| compound | method | remark | result |
|---|---|---|---|
| Mn migration along the fcc Ir Σ11 (113)[1-10] symmetric tilt GB | DFT-PBEsol | the same calculation in r2SCAN missed its lab check | energy of substitutional Mn relative to the lowest-energy Mn configuration there 0.00 eV; excess energy of the Mn_Ir–V_Ir defect complex over the most favorable Mn state there 1.71 eV |
| intergranular diffusion of manganese along the Σ3(111)[1-10] symmetrical tilt boundary of bcc molybdenum | RPBE | the same calculation in r2SCAN missed its lab check | energy of substitutional Mn relative to the lowest-energy Mn configuration there 0.00 eV; excess energy of the Mn_Mo–V_Mo defect complex over the most favorable Mn state there 0.82 eV; relative energy of the Mn interstitial or interstitialcy, referenced to the most stable Mn state there 0.07 eV |